Computed values

LDA gives rhombohedral Pb<sub>2</sub>SeTe (R-3m, #166) (ε<sub>biax</sub> = +2% in the (0001) plane) (remark: without LO-TO splitting) a highest-frequency Γ mode without LO–TO splitting of 123 1/cm.

PBE predicts that orthorhombic SnTi<sub>2</sub>O<sub>6</sub> (C222, #21) (remark: doubtful) has an effective mass of electrons of 1.65 mₑ.